Calculated properties

[r2SCAN] NiFe2O4 (space group I-42d) (remark: the magnetic order is undecided): total magnetic moment per atom = 0.29 μB per atom [experiment: NiFe2O4 (inverse spinel, Fd-3m): saturation moment per atom = 0.329 μB (0 K)]
[r2SCAN] Ac2 O7 Sn2 (space group Fd-3m), neutral O-site vacancy, O-rich growth conditions: formation energy E_f = 4.85 eV
[r2SCAN] Lu2 Mo3 O12 (space group P-421m): mean atomic volume = 16.2 Å3/atom
[r2SCAN] Hf2 N1 Na1 S2 (space group P-3m1): ΔHf = -1.73 eV per atom
[r2SCAN] Be11 Ga2 Pd13 (space group Immm): mean atomic volume = 11.8 Å3/atom
[r2SCAN+rVV10] Cd5 Gd1 Hg5 Li1 Se6 Te6 (space group P1) (remark: the magnetic order is undecided): total magnetic moment per atom = 0.29 μB per atom
[r2SCAN+rVV10] Br6 Sn1 V2 (space group P312): shear elastic modulus = 7 GPa, tensile modulus = 19 GPa
[r2SCAN+rVV10] Li2SrGeTe4 (space group I-42m): mean atomic volume = 30.1 Å3/atom